DFT results

## Si (elemental silicon), H interstitial, lowest formation energy configuration for each q
r²SCAN results
relaxation volume (charge +1, Fermi level at the valence band top): 9.3 Å³
relaxation volume (charge +1, Fermi level at the conduction band bottom): 6.5 Å³
slope of the formation energy with tensile biaxial strain in the (001) plane (charge +1, Fermi level at the valence band top): -71 meV/%
slope of the formation energy with tensile strain under uniaxial stress along [110] (charge +1, Fermi level at the valence band top, minimum over orientations): -50 meV/%
slope of the formation energy with tensile strain under uniaxial stress along [110] (charge +1, Fermi level at the valence band top, maximum over orientations): -17 meV/%

## β-trisilicon tetranitride, complex formed by a C dopant on a Si site and a P dopant on a Si site, lowest formation energy configuration for each q
r²SCAN results
remark: not checked against measurements
relaxation volume (charge 0): -7.2 Å³